First-principles data

## Rb2PoI6 (space group I4/m)
SG4 results
GH: 3.50 GPa
E_Hill: 9.22 GPa
stiffness matrix element C11: 15.00 GPa
stiffness matrix element C12: 2.89 GPa
stiffness matrix element C13: 6.25 GPa

## ZrSn3S8 (space group R-3m)
rVV10 results
GH: 18.27 GPa
E_Hill: 46.69 GPa
stiffness matrix element C11: 106.5 GPa
stiffness matrix element C12: 31.17 GPa
stiffness matrix element C13: 14.89 GPa